Q: What does PW91 give for the tetragonal Ba₂Cu₃O₆Y(101) surface (7.4 Å film) (remark: doubtful: it includes the strain energy of another functional's geometry)?
A: The surface energy per unit area is 0.8 J m⁻².